DFT results

When La2Cl5 [P21/m] is calculated with r2SCAN+rVV10, the effective mass of electrons is 6.50 m_e.
When BaCaMg [P4/nmm] is calculated with r2SCAN, the magnetic moment is 0.21 μB per atom.
We ran r2SCAN on ThPaN3 [Pnma] and found that its minimum Pa–N interatomic distance is 2.24 Å and its minimum Th–N interatomic distance is 2.36 Å.
When Zr2PdZn16 [R3m] is calculated with r2SCAN, the Zr-4d N(EF) per eV per Zr atom is 1.16, the Pd-4d N(EF) per eV per Pd atom is 0.17 and the Zn-3d N(EF) per eV per Zn atom is 0.007.
When BaGaN [C2/m] is calculated with r2SCAN, the Ba-5d N(EF) per eV per Ba atom is 0.22, the Ga-4s N(EF) per eV per Ga atom is 0.010, the Ga-4p N(EF) per eV per Ga atom is 0.26 and the N-2p N(EF) per eV per N atom is 0.21.
When Li5SbO4 [P21/m] is calculated with HSE06, the computed bandgap is 4.09 eV.
We ran r2SCAN on Mg7Zr2 [P-31m] and found that its zz component of the Zr electric-field-gradient tensor in its principal axis system is 3.80 ×10²¹ V/m², its Zr quadrupolar asymmetry parameter ηQ is 0.00, its abs(CQ) for Zr is 16.2 MHz and its max. NQR freq. (Zr) is 4.85 MHz.
We ran r2SCAN on SrMgAu10 [Pmmm] and found that its shortest Au–Au bond length is 2.72 Å, its minimum Mg–Au interatomic distance is 2.87 Å and its minimum Sr–Au interatomic distance is 3.30 Å.